Computed values

| formula | case | theory | remark | result |
|---|---|---|---|---|
| cassiterite (tin dioxide) | In on the Sn site neighboring N on the O site (In_Sn–N_O), charge +3, spin 1/2, about C1 symmetry, nucleus: Sn with 6 O at 2.02 to 2.35 Å, 3.38 Å from the atom with the most spin | DD-PBE0 on HSE06 geometries | the isotropic part lacks core polarization | isotropic component of the tin-119 hyperfine tensor -36.8 MHz; anisotropic ¹¹⁹Sn hyperfine coupling constant b (A∥ = a + 2b) -2.61 MHz |
| bare AlN(10-10) | Cl atom (bonded to Si; one of 4 alike) of intact adsorbed Si2Cl6, coverage 1.08 per nm² | r²SCAN+rVV10 | at best metastable, as a reacted form is lower | internuclear distance of the chlorine-silicon bond 2.04 angstrom; perpendicular height above the outermost heavy atom of the adsorbate-free substrate 5.2 angstrom |
| CH2OH on Mo(321) with 9.0 preadsorbed CO per nm² | surface cell area 1.11 nm² | RPBE//rev-vdW-DF2 | the same calculation in rev-vdW-DF2 missed its lab check on clean surfaces; the layer rearranges into a higher form than its reference, and a lower one may exist; the layer has a lower arrangement that the search missed; the search may have missed a lower arrangement of the layer | formation energy (gas-phase references: CH4, H2O, H2) 1.98 eV; change in adsorption energy relative to the clean surface (positive = weaker binding) 1.00 eV |
| clean TiC(100) surface | ordered monolayer of the phosphonic acid C8H19O3P (R-PO(OH)2 → RPO3H* + ½ H2, R = octyl), Γ = 4.29 molecules nm⁻², 2/cell | rev-vdW-DF2 | this kind of calculation missed its lab check | monolayer thickness d between the uppermost atoms of the uncoated substrate and of the molecules, neglecting H 10.8 angstrom |
| alpha-cristobalite SiO2 (101) surface carrying 4.9 × 10¹⁴ single silanols/cm² | band of the Si-O stretch of OH bonded to Ru and Si (one mode per cell) at the reacting site before the step O-Ru(EtCp)* + N2H4 → O-Ru(NHNH2)* + EtCpH (earlier: Ru(EtCp)(dmpd) binds at O-H and loses dmpd as Hdmpd; dmpd = 2,4-dimethylpentadienyl), cell area 1.6 nm² | rev-vdW-DF2 | not checked against measurements | IR intensity per cell with the field normal to the surface 15 km/mol |
| clean (2×2) adatom-reconstructed Si(111) surface, with rest atoms, after uptake of 7.8 Cl atoms/nm² | removal of one surface atom as SiCl2(g), 1.53 nm² surface cell | r²SCAN+rVV10 | not checked against measurements; a rebuilt layer, which a real surface needn't reach; an upper bound | ΔE_rem (minimum over sites found, any ligands supplied by the surface) 3.74 eV |
| gaseous CrO2H(NMe2) | name: (dimethylamido)hydridodioxochromium | binary-encounter-Bethe (BEB) theory on Hartree-Fock orbitals with an ωB97M-V threshold | not checked against measurements; its ionization threshold is unsure | total ionisation cross section σ_ion for 10 eV electrons 0.000674 Å²; total ionisation cross section σ_ion for 12 eV electrons 0.205 Å²; total ionisation cross section σ_ion for 15 eV electrons 0.785 Å²; total ionisation cross section σ_ion for 20 eV electrons 3.12 Å²; total ionisation cross section σ_ion for 30 eV electrons 7.24 Å²; total ionisation cross section σ_ion for 50 eV electrons 11.2 Å² |
| threefold-coordinated Ge atom with one dangling bond and three O neighbours, near the interface between GeO2 and Ge(001) | 3.7 Å into the amorphous GeO2 from interface 2, total charge 0, reaction: Ge• + HF → Ge-F + H | LC-ωPBE | one path at one site in one model; not checked against measurements | formation energy of the initial state from the neutral dangling bond and gas-phase HF -0.38 eV; E_FS relative to neutral DB + HF(g) 0.65 eV; reaction energy referenced to isolated reactants, with the products fully separated 0.58 eV |